Calculated properties

Q: What does PBE+D3 give for β-InSe?
A: The volume is 30.3 Å³/atom.